Computed values

Sc₂Ba₃O₅F₂ in I4/mmm, holes by r²SCAN + SOC -> maximum power factor per unit relaxation time (PF/τ) at room temperature 9.9 ×10¹⁰ W/(m K² s), maximum power factor per unit relaxation time (PF/τ) at 600 K 22 ×10¹⁰ W/(m K² s), maximum power factor per unit relaxation time (PF/τ) at 900 K 36 ×10¹⁰ W/(m K² s)
alpha-Na2S2 in P-62m, electrons by HSE06 + SOC -> maximum power factor per unit relaxation time (PF/τ) at room temperature 30 ×10¹⁰ W/(m K² s), maximum power factor per unit relaxation time (PF/τ) at 600 K 83 ×10¹⁰ W/(m K² s), maximum power factor per unit relaxation time (PF/τ) at 900 K 130 ×10¹⁰ W/(m K² s)
In₂Sr in P6₃/mmc, electron transport by HSE06 + SOC -> maximum power factor per unit relaxation time (PF/τ) at room temperature 12 ×10¹⁰ W/(m K² s), maximum power factor per unit relaxation time (PF/τ) at 600 K 40 ×10¹⁰ W/(m K² s), maximum power factor per unit relaxation time (PF/τ) at 900 K 69 ×10¹⁰ W/(m K² s)
GaGeO₃ in P3̄1m, holes by r²SCAN + SOC -> maximum power factor divided by relaxation time at room temperature with a Seebeck coefficient magnitude of at least 100 μV/K 16 ×10¹⁰ W/(m K² s)
UCdSr₂O₆ in P2₁/c, electron transport by r²SCAN + SOC (remark: The undoped crystal's own electrons and holes change the coefficient by 10 μV/K or more up to 10¹⁸ per cm³ at 900 K, and the second set's often at heavier doping and lower temperature too. Those values hang on the gap, and on giving electrons and holes the same relaxation time. r2SCAN usually makes a gap too narrow. HSE06 gives these bands a gap of 3.47 eV; The electrons are so heavy that they may hop rather than move in bands, which the calculation assumes) -> maximum power factor per unit relaxation time (PF/τ) at room temperature 0.35 ×10¹⁰ W/(m K² s), maximum power factor per unit relaxation time (PF/τ) at 600 K 0.18 ×10¹⁰ W/(m K² s), maximum power factor per unit relaxation time (PF/τ) at 900 K 0.12 ×10¹⁰ W/(m K² s)
alpha-tantalum hemicarbide in P3̄m1, electron transport by HSE06 + SOC -> maximum power factor per unit relaxation time (PF/τ) at room temperature 16 ×10¹⁰ W/(m K² s), maximum power factor per unit relaxation time (PF/τ) at 600 K 58 ×10¹⁰ W/(m K² s), maximum power factor per unit relaxation time (PF/τ) at 900 K 110 ×10¹⁰ W/(m K² s)
iridarsenite (iridium diarsenide), electron transport by r²SCAN + SOC (remark: The undoped crystal's own electrons and holes change the coefficient by 10 μV/K or more up to 10¹⁹ per cm³ at 900 K, and the second set's often at heavier doping and lower temperature too. Those values hang on the gap, and on giving electrons and holes the same relaxation time. r2SCAN usually makes a gap too narrow. HSE06 gives these bands a gap of 1.28 eV) -> maximum power factor per unit relaxation time (PF/τ) at room temperature 12 ×10¹⁰ W/(m K² s), maximum power factor per unit relaxation time (PF/τ) at 600 K 38 ×10¹⁰ W/(m K² s), maximum power factor per unit relaxation time (PF/τ) at 900 K 60 ×10¹⁰ W/(m K² s)
pyrite-type nickel diphosphide, electron transport by r²SCAN + SOC (remark: The undoped crystal's own electrons and holes change the coefficient by 10 μV/K or more up to 10²⁰ per cm³ at 300 K, up to 10²¹ at 600 K and up to 10²¹ at 900 K, and the second set's often at heavier doping and lower temperature too. Those values, of which some even have their sign reversed, hang on the overlap, and on giving electrons and holes the same relaxation time. r2SCAN can close a real gap. HSE06 gives these bands no gap) -> maximum power factor per unit relaxation time (PF/τ) at room temperature 10 ×10¹⁰ W/(m K² s), maximum power factor per unit relaxation time (PF/τ) at 600 K 27 ×10¹⁰ W/(m K² s), maximum power factor per unit relaxation time (PF/τ) at 900 K 25 ×10¹⁰ W/(m K² s)